Formula & Space group & Case & Theory & Remark & Result \\
\hline
a-Si$_3$N$_4$ surface bearing 4.3 NH$_2$ groups and 4.3 NH groups per nm² & - & (1-ethyl-1,4-cyclohexadiene)(ethylbenzene)ruthenium adsorbed, 1.16 nm² supercell & optB88-vdW//r²SCAN+rVV10 & not checked against measurements; crowded by its periodic images; one patch of a glass that a learned potential made; the slab has a lower form & adsorption energy for molecular (undissociated) adsorption, negative if favorable -1.17 eV \\
CrB-type VB & Cmcm & - & r2SCAN & not checked against measurements & fraction of the Fermi surface area on open sheets 100 % \\
bare (111) face of platinum & - & HfCl4 adsorbed on a full inhibitor layer of acetic acid (bound by AcOH → C2H3O2* + ½ H2; 7.2 per nm²), less one molecule per cell,, 1.67 nm² supercell & r²SCAN+rVV10 & - & shortest adsorbate–surface Cl–Pt distance (Cl of the adsorbate, Pt of the surface) 2.47 Å; minimum Hf(molecule)–O(inhibitor) distance 2.08 Å; Δz of the precursor's Hf from the undisturbed layer's top heavy atom, positive above it 0.1 Å; net Bader charge of the adsorbed molecule 0.01 e \\
dissociative electron capture by gaseous TeHF to give TeH⁻ and atomic fluorine & - & - & CCSD(T)//ωB97X-D3(BJ) & not checked against measurements & thermochemical threshold at 0 K 1.41 eV \\
Ir2Zn11 & I-43m & - & optB88-vdW//rev-vdW-DF2 & not checked against measurements & heat of formation at 298 K from harmonic phonons -0.183 eV/atom \\
the gas-phase dissociation SiCl3(OPh)⁺ → SiCl2(OPh)⁺ + Cl & - & - & ωB97M-V//ωB97X-D3(BJ) & not checked against measurements & dissociation energy at 0 K 3.52 eV \\
an isolated pair of neutral Rb and Hg atoms & - & lowest electronic state found, head-on collision, by centre-of-mass energy & scalar-relativistic ωB97M-V & not checked against measurements & distance of closest approach at 1000 eV 0.719 Å; distance of closest approach at 3000 eV 0.523 Å \\
gaseous Bi(OH)3⁻ & - & doublet, anion of: trihydroxobismuth & ωB97X-D3(BJ) & - & zero-point vibrational energy 1.026 eV; lowest harmonic vibrational wavenumber 59 cm-1; maximum harmonic wavenumber ν̃_max 3877 cm-1 \\
Pt(MeCp)Me3 adsorbed on bare cubic TaN(100), distorted & - & molecularly adsorbed at 0.65 per nm² & r²SCAN+rVV10 & partly dissociated, with a bond stretched by over 18%; the thin slab distorts; the surface is metastable, as it has a lower form & Bader charge on the adsorbate (net, positive for electron loss) -1.15 e; ΔΦ$_{ads}$ -0.04 eV \\
Mo atom occupying an Ru site in amorphous Ru$_{50}$Ta$_{50}$ & - & site-averaged & r2SCAN & a learned potential made the glass & q$_{Bader}$(Mo) 0.08 e; V$_{Bader}$(Mo) 15.4 Å3; magnetic moment of Mo 0.0 Bohr magnetons; d$_{NN}$ of Mo 2.50 Å \\
free-standing ZrO$_2$ slab (parent phase: monoclinic P21/c, orientation: (111), cation layers: 5) & - & 4 HF adsorbed on each surface per 49 Å² cell & r²SCAN+rVV10 & not checked against measurements & cation layer 1–2 spacing (surface layer = 1, avg. of both sides) 2.839 Å; cation layer 2–3 spacing (surface layer = 1, avg. of both sides) 2.843 Å \\
diamond cubic elemental silicon & Fd-3m & Pt$_\text{Si}$–F$_\text{i}$ complex, charge -1, atom: Si with 3 Si at 2.25 to 2.31 Å and 1 Pt at 2.41 Å, bonded to the defect's own Si & HSE06 ΔSCF on r²SCAN geometries & such values missed their lab check; one k-point can split like atoms by about 0.3 eV; the frozen core may make Si's shifts 10 to 20% too large & Si 2p BE shift vs. pristine crystal -1.06 eV \\